Computed values

HSE06 run on wurtzite GaN [P63mc], Cu on Ga's site, charge +1, spin 3/2, about C3v symmetry, nucleus: Ga with 4 N at 1.93 to 1.97 Å, 3.2 Å from the atom with the most spin, mean of 9 alike (remark: the isotropic part lacks core polarization) finished: isotropic ⁶⁹Ga hyperfine coupling a = -22.8 MHz, axial ⁶⁹Ga hyperfine coupling b (A∥ = a + 2b) = 1.22 MHz